DFT results

When TiPN3 (space group Pmc21) (start: r²SCAN) is calculated with G0W0@r2SCAN, the minimum direct gap from r²SCAN-based G₀W₀ is 2.41 eV and the smallest vertical gap minus band gap by single-shot GW on r2SCAN orbitals is 0.54 eV. When ordered Ba0.5Sr0.5HfO3 (space group #63) is calculated with G0W0@r2SCAN, the minimum direct gap from r²SCAN-based G₀W₀ is 6.05 eV and the smallest vertical gap minus band gap by single-shot GW on r2SCAN orbitals is 0.04 eV. When Li8PbO6 (space group R-3) (start: r²SCAN) is calculated with G0W0@r2SCAN, the minimum direct gap from r²SCAN-based G₀W₀ is 5.09 eV and the smallest vertical gap minus band gap by single-shot GW on r2SCAN orbitals is 0.12 eV. When PdPtSBr2 (space group #8) (start: r²SCAN) is calculated with G0W0@r2SCAN, the minimum direct gap from r²SCAN-based G₀W₀ is 1.94 eV and the smallest vertical gap minus band gap by single-shot GW on r2SCAN orbitals is 0.44 eV. We ran G0W0@r2SCAN on Ba2HfSi2O8 (space group P4bm) and found that its minimum direct gap from r²SCAN-based G₀W₀ is 7.08 eV and its smallest vertical gap minus band gap by single-shot GW on r2SCAN orbitals is 0.00 eV. We ran G0W0@r2SCAN on Cs2Mg(TeO3)2 (space group #166) (start: r²SCAN) and found that its minimum direct gap from r²SCAN-based G₀W₀ is 6.28 eV and its smallest vertical gap minus band gap by single-shot GW on r2SCAN orbitals is 0.00 eV. When LiMgH3 (space group #33) is calculated with G0W0@r2SCAN, the minimum direct gap from r²SCAN-based G₀W₀ is 6.42 eV and the smallest vertical gap minus band gap by single-shot GW on r2SCAN orbitals is 0.16 eV. We ran G0W0@r2SCAN on NaLi2TaO4 (space group #12) and found that its minimum direct gap from r²SCAN-based G₀W₀ is 6.03 eV and its smallest vertical gap minus band gap by single-shot GW on r2SCAN orbitals is 0.18 eV. We ran G0W0@r2SCAN on LuInGa2O6 (space group #2) (start: r²SCAN) and found that its minimum direct gap from r²SCAN-based G₀W₀ is 4.74 eV and its smallest vertical gap minus band gap by single-shot GW on r2SCAN orbitals is 0.11 eV. We ran G0W0@r2SCAN on orthorhombic MgB12C2 and found that its minimum direct gap from r²SCAN-based G₀W₀ is 3.31 eV and its smallest vertical gap minus band gap by single-shot GW on r2SCAN orbitals is 0.13 eV. When germanium telluride (GeTe) (space group #107) (start: r²SCAN) is calculated with G0W0@r2SCAN, the minimum direct gap from r²SCAN-based G₀W₀ is 0.73 eV and the smallest vertical gap minus band gap by single-shot GW on r2SCAN orbitals is 0.20 eV. When BaSb2O6 (space group P-31m) is calculated with G0W0@r2SCAN, the minimum direct gap from r²SCAN-based G₀W₀ is 5.78 eV and the smallest vertical gap minus band gap by single-shot GW on r2SCAN orbitals is 0.13 eV. We ran G0W0@r2SCAN on Ra(ClO2)2 (space group C2/m) and found that its minimum direct gap from r²SCAN-based G₀W₀ is 6.05 eV and its smallest vertical gap minus band gap by single-shot GW on r2SCAN orbitals is 0.00 eV. When 1T-zirconium disulfide (start: r²SCAN) is calculated with G0W0@r2SCAN, the minimum direct gap from r²SCAN-based G₀W₀ is 2.80 eV and the smallest vertical gap minus band gap by single-shot GW on r2SCAN orbitals is 0.65 eV. When K2Th2P3F (space group #187) is calculated with G0W0@r2SCAN, the minimum direct gap from r²SCAN-based G₀W₀ is 1.93 eV and the smallest vertical gap minus band gap by single-shot GW on r2SCAN orbitals is 0.24 eV. We ran G0W0@r2SCAN on Ac3GaO6 (space group Cmc21) (start: r²SCAN) and found that its minimum direct gap from r²SCAN-based G₀W₀ is 5.46 eV and its smallest vertical gap minus band gap by single-shot GW on r2SCAN orbitals is 0.10 eV.